Computed values

amorphous Al$_{2}$O$_{3}$ film surface with an areal OH density of 7.2/nm², reaction O-H* + Ru(tmm)(CO)3 → O-Ru(CO)3(tmm·H)* (Ru(tmm)(CO)3 = tricarbonyl(trimethylenemethane)ruthenium) at a full inhibitor layer of acetic acid (bound by AcOH + OH* → C2H3O2* + H2O; 5.4 per nm²), less one molecule per cell,, 1.11 nm² supercell; r²SCAN+rVV10 (remark: one patch of a glass that a learned potential made; the reference layer relaxed to a lower form; the slab has a lower form); H–C distance between the reacting atoms in the transition state: 1.28 angstrom; Ru–O distance between the reacting atoms in the transition state: 3.31 angstrom; O–H distance between the reacting atoms in the transition state: 1.61 angstrom; Ru–C distance between the reacting atoms in the transition state: 2.39 angstrom
amorphous In-Ga-Zn-O (In:Ga:Zn = 4:2:3), O atom (neighbours In at 2.10 Å (which has 5 O), Zn at 2.13 Å (4 O), In at 2.13 Å (6 O), In at 2.17 Å (5 O)), pristine structure from quench run 3, 1 eV line broadening, absolute energy scale set by the measured peak of ZnO; LAK with a full core hole on r²SCAN geometries (remark: not checked against measurements; a learned potential made the glass); O K-edge XANES peak height (absolute cross section, peak 1 of 3): 0.99 Mb; O K-edge XANES peak height (absolute cross section, 2nd of 3 peaks): 0.75 Mb; photoabsorption cross-section σ at the 3rd of 3 O K-edge peaks: 0.46 Mb
NiSi (Pnma), Ni$_\text{i}$; r²SCAN + dilute-defect thermodynamics (remark: not checked against measurements); effective E$_{f}$ of the defect in stoichiometric material at low T: 1.39 eV
MoP (P-6m2), free-standing 0.8 nm thick (0001) film, 5 atomic layers, both faces Mo-terminated, with 5.5 O atoms/nm² adsorbed in an ordered layer on the top face, 300 K, current along [1-100]; PBEsol + non-self-consistent spin-orbit coupling on rescaled r²SCAN geometries (remark: not checked against measurements; for the clean film: functionals differ widely on its moments); G$_{bal}$/G$_{bal}$,clean along the same crystal direction: 0.648